Compound	Case	Theory	Remark	S vibrational frequency (lower of two transverse modes, frozen lattice) [cm⁻¹]	Higher frequency of the two S modes orthogonal to the reaction coordinate in a rigid host [cm⁻¹]
TS for inward diffusion of S at Si-terminated NiSi2(111)	sulfur coverage 2.0 nm⁻², connecting the most favorable sites on the surface and at most 2.58 Å beneath it	rev-vdW-DF2	the saddle leads to a state with a displaced host atom	229	265